Computed values

The (11-2) surface of Ni3Pt7 (C2/m) was studied in r²SCAN, where its E$_{surf}$ equals 1.7 J/m2.